Computed values

formula, symmetry, case, theory, remark, result
boron nitride (BN), "F-43m, cubic", "under uniaxial tension along [100], all other stress components relaxed", r2SCAN, past the first instability in r2SCAN, "ε_trans (⊥ load, ⊥ [010]) at ε_axial = +27.5% -0.7 %; ε_trans (⊥ load, ⊥ [010]) at ε_axial = +30% -0.5 %; ε_trans (⊥ load, ⊥ [010]) at ε_axial = +32.5% -0.2 %; ε_trans (⊥ load, ⊥ [010]) at ε_axial = +35% 0.1 %; ε_trans (⊥ load, ⊥ [010]) at ε_axial = +37.5% 0.5 %; ε_trans (⊥ load, ⊥ [010]) at ε_axial = +40% 0.9 %"
the Σ73 (830)[001] symmetric tilt grain boundary in fcc Rh, -, -, PBEsol, not checked against measurements, work of separation 4.30 J/m²
Nb substituting for Mo in an isolated 2H-MoS2 monolayer biaxially stretched by 4%, -, -, HSE06, not checked against measurements, E_f (q = 0) relative to bcc Nb and bcc Mo -0.97 eV
amorphous Ga2O3, -, "O atom (bonded to 3 Ga; to 4 Ga without the defect; 3.82 Å from the defect) at an O vacancy holding one H (charge +1; as H on metal; the missing O was bonded to 3 Ga; nearest metals Ga at 1.8 Å, Ga at 1.8 Å, Ga at 2.6 Å, Ga at 3.1 Å and Ga at 3.4 Å)", r2SCAN, such values missed their lab check; a learned potential made the glass, C_Q(¹⁷O) -3.15 MHz; electric field gradient asymmetry parameter 0.82
the gas-phase protolysis Ni(acac)2 + N2H4 → Ni(NH2NH)(acac) + Hacac, -, "Hacac: acetylacetone (enol), acac: acetylacetonate", PBE0-D3(BJ)//ωB97X-D3(BJ), the same calculation in ωB97M-V missed its lab check on activation energies; a ground state's spin is unsure; spin-contaminated, enthalpy of the singlet transition state for step 1 of 2 relative to the separated reactants at 298 K 58.7 kJ/mol
a-Al2O3 (7.2 OH/nm²), -, "N atom (in C6H19AlN3; bonded to 2 C and Al; accepting an H bond from O) of reacted Al(NMe2)3 (turned into C6H19AlN3 (with H from the slab, on Al and O)), adsorbate coverage of 0.90 per nm²", HSE06 ΔSCF on r²SCAN+rVV10 geometries, "its lab check passed, but had no case like this; one small patch, and a learned potential made the glass; the surface is metastable, as it has a lower form; other products may be lower", nitrogen 1s ionisation energy referred to the adsorbate-free surface's vacuum level after calibration against a single measured line 403.42 eV
LuAgSn, "P-62m, hexagonal", crystal structure from r2SCAN, HSE06, -, "product of bulk resistivity and electron mean free path for current along a, with constant mean free path 107 ×10⁻¹⁶ Ω m²; ρλ along the c axis at constant λ 49.3 ×10⁻¹⁶ Ω m²; ρλ product (constant mean free path, from the direction-averaged conductivity) 76.9 ×10⁻¹⁶ Ω m²"
niobium carbide (NbC), "Fm-3m, cubic", "vacancy-mediated migration of Co, substitutional on the Nb site, paired with V_Nb", PBEsol on r²SCAN geometries, not checked against measurements; the ideal crystal is unstable in this method, "E_b(solute–vacancy), with E_b > 0 for attraction 0.01 eV"
adsorbate-free Ru (0001) facet, -, "surface Ru atom (bonded to 9 Ru, and to 2 C of the adsorbate; 0.2 Å above the adsorbate-free surface's top heavy atom) beside reacted tricarbonyl(1,3-cyclohexadiene)ruthenium (split into C8H8O2Ru (on Ru) and CO (on Ru)), adsorbate coverage of 0.99 per nm²", r²SCAN ΔSCF on r²SCAN+rVV10 geometries, "its lab check passed, but had no case like this; other products may be lower", Ru 3d5/2 core-level binding energy relative to E_F (calibrated against one experimental peak) 279.75 eV; Ru 3d5/2 relative binding energy (substrate line set to zero) -0.24 eV; initial-state component of the Ru 3d5/2 binding energy shift with respect to the substrate line -0.31 eV; ΔBE_final(Ru 3d5/2) vs. substrate peak 0.07 eV
diamond cubic Si, Fd-3m, "vacancy of Si, net spin 0 μB at charge 0 and 1 μB at charge -1", HISS, "the spin is unsure; a lower electronic state was found; from an extrapolated curve; such barriers missed their lab check, and real ones can be far lower", "classical electron trapping barrier from configuration-coordinate potential energy curves, defect charge 0 before capture 0.04 eV"
silver on the Ni sublattice at the Σ3 (112)[1-10] symmetric tilt grain boundary in NiAl with the CsCl structure, -, solute coverage of 1.24 nm⁻², r²SCAN + Landauer transport, this method missed its lab check on pure metals' clean boundaries; may not be converged, solute contribution to the specific grain boundary resistance 0.004 fΩ m²; specific resistance 0.295 fΩ m²; mean electron reflection probability 23.6 %; Landauer conductance per unit area 0.8003 ×10¹⁵ S/m²
Ga-Zn-O in the amorphous phase (Ga:Zn at. ratio 1:1), -, "Zn atom (bonded to 4 O at 1.87 to 2.07 Å), defect-free quenched configuration #2", r2SCAN, such values missed their lab check; a learned potential made the glass, nuclear quadrupole coupling constant C_Q of ⁶⁷Zn -22.9 MHz; electric field gradient asymmetry parameter 0.67
amorphous InGaZnO4 quenched at 3 K/ps, -, "Ga atom (neighbours O at 1.85, 1.87 and 1.87 Å; nearest metal Ga at 3.15 Å; 1.87 Å from the defect) with the most spin in its sphere at an O vacancy (charge +1; the missing O was bonded to 1 In, 1 Ga and 1 Zn; nearest metals Ga at 1.9 Å, In at 2.1 Å, Zn at 2.2 Å, Ga at 3.6 Å and Ga at 3.7 Å)", r2SCAN, a learned potential made the glass; this form is never the stable one in HSE06, site-projected s spin magnetisation (PAW sphere) 0.126 electrons; on-site p spin magnetisation within the PAW radius 0.110 electrons; on-site d spin population (PAW sphere) 0.003 electrons
polar orthorhombic (Pca21) Hf0.5Zr0.5O2 with Y on 3.12% of the cation sites and Ta on 3.12% of the cation sites, -, "stress-free, one quasi-random Hf15Zr15YTaO64 cell, single domain, axis 1 the long one and 3 along the polarization as counted from fluorite", LDA, not checked against measurements, stiffness coefficient C11 410 GPa; stiffness coefficient C22 403 GPa; stiffness coefficient C33 382 GPa; stiffness coefficient C23 136 GPa; stiffness coefficient C13 130 GPa; stiffness coefficient C12 168 GPa
gas-phase reaction YCp2(NEt2) → YCp2 + NEt2, -, -, ωB97M(2)//PBE0-D3(BJ), not checked against measurements, reaction enthalpy for bond cleavage at 298 K 346.3 kJ/mol
"Al0.75Sc0.25N (wurtzite), Ga content 16.7% of cation sites", -, "(0001) film, 0% epitaxial strain, one Al28Sc12Ga8N48 SQS supercell", LDA, not checked against measurements, piezoelectrically stiffened longitudinal sound velocity along the c axis 8.61 km/s
"Ge:Hf0.5Zr0.5O2, tetragonal P42/nmc, 6.25% cation-site substitution with 1.56% O-site vacancies that are not charge-compensated", -, "fully relaxed, single Hf15Zr15Ge2O63 SQS", r²SCAN+rVV10, "the tetragonal cell is distorted, and is tetragonal only on average", ECN of O 3.1; average first-shell bond length of O 2.111 Å
reaction H2* → 2 H* on Si-terminated tetragonal MoSi2(112) precovered with 16.9 F per nm², -, slab cell with a surface area of 1.24 nm², harmonic transition-state theory on rev-vdW-DF2, "this method missed its lab check on clean surfaces' barriers; the surface itself rearranges; the barrier may be too high, as the path starts above the reactants' lowest state; the layer rearranges into a higher form than its reference, and a lower one may exist; may include a further rebuilding of the surface; the saddle is mainly another motion than the bond's breaking", "200 °C forward rate constant, log10(k/s⁻¹) -2.8; 300 °C forward rate constant, log10(k/s⁻¹) -0.4; 400 °C forward rate constant, log10(k/s⁻¹) 1.2; log10 of the reverse rate coefficient in s⁻¹ per surface site at 300 °C, for unit coverages of the reacting species 3.0"
"In-Ga-Zn oxide (amorphous, 4:2:3 metal atomic ratio)", -, "O atom (bonded to 1 In, 1 Ga and 2 Zn; 2.90 Å from the defect) at an O vacancy holding two H (charge 0; as two H on metals; the missing O was bonded to 4 In; nearest metals In at 2.1 Å, In at 2.2 Å, In at 2.6 Å, In at 2.6 Å and In at 3.3 Å)", r2SCAN, such values missed their lab check; a learned potential made the glass, C_Q(¹⁷O) -1.94 MHz; electric field gradient asymmetry parameter 0.47
otherwise H-covered Si(001)-2×1, -, "reaction SiHCl3(g) → SiCl3* + H* (dissociative adsorption; SiCl3 goes to the Si atom and H to the Ge atom) at the two atoms of one dimer (bare Si and bare Ge), 2.36 nm² cell", HSE06-D3(BJ)//r²SCAN+rVV10, not checked against measurements, "adsorption energy prior to reaction, negative for binding -0.54 eV; ΔE_rxn from the separated reactants to the product -2.39 eV"
R3m InGaZnO4 with 25% of the In atoms replaced by Sb (3.1×10²¹ cm⁻³), -, "Ga and Zn on separate crystal planes, periodically arranged neutral dopants, cell fixed to the undoped r2SCAN one, spin-orbit interaction omitted", HSE06 on r²SCAN geometries, not checked against measurements, mean energy of the Sb p level in the conduction band (above the valence band edge) 6.40 eV; bottom of the Sb p level in the conduction band (above the valence band edge) 6.11 eV; top of the Sb p level in the conduction band (above the valence band edge) 6.68 eV; filling of the Sb p level in the conduction band 0.0 %; share on Sb of the Sb p level in the conduction band 39 %
the fcc Cu(001) / Ru-terminated CsCl-type RuAl(001) junction, -, "listed from the bottom up, matched at 13:10 surface cells, strained by up to 1.7%, each crystal's close-packed rows turned from the last one's by 15°", r2SCAN, an idealized interface; a layer is distorted or partly rebuilt; a lower structure may exist, lower copper net Bader charge per unit area -0.3 e/nm²; Q_Bader/A of the upper RuAl 0.3 e/nm²
single gas-phase pair of neutral Ni and Hf atoms, -, "lowest state found, head-on (180° c.m. scattering), c.m. energies", scalar-relativistic MP2, "not checked against measurements; lacks spin-orbit coupling, which matters here", minimum approach distance at an energy of 100 eV 1.043 Å
interstitial N at the (112)[1-10] symmetric tilt grain boundary in θ-CuAl2, -, "most stable interstitial site, one solute atom per 0.83 nm²", r2SCAN, not checked against measurements, energy of the segregated solute minus that of the solute at an interstitial site in bulk CuAl2 0.06 eV